{"formula": "monoclinic Ba₂MgGa₂As₄", "sg": "C2/m, #12", "xc": "SevenNet-0 (machine-learned potential)", "elastic Debye temperature [K]": 191.2}
{"formula": "Nb6Mo5Ru", "sg": "Immm", "xc": "DFT (PBEsol)", "elastic Debye temperature [K]": 415.9}
{"formula": "Rh4Co6NiRu", "sg": "P-1", "xc": "DFT (r2SCAN)", "remark": "doubtful", "elastic Debye temperature [K]": 439.7}
{"formula": "Mg3CdS4", "sg": "P-43m", "xc": "DFT (r2SCAN)", "elastic Debye temperature [K]": 314.0}
{"formula": "monoclinic Ag₅Te₂S", "sg": "C2/c, #15", "xc": "PET-OMAD-S (machine-learned potential)", "elastic Debye temperature [K]": 128.0}
{"formula": "monoclinic Ca₂RuSi₂", "sg": "C2/m, #12", "xc": "DFT (PBEsol)", "elastic Debye temperature [K]": 409.2}
{"formula": "tetragonal WCo₂Ni", "sg": "I4/mmm, #139", "xc": "DFT (PBEsol)", "elastic Debye temperature [K]": 474.3}
{"formula": "Hf3SiO8", "sg": "Immm", "xc": "DFT (r2SCAN)", "elastic Debye temperature [K]": 543.5}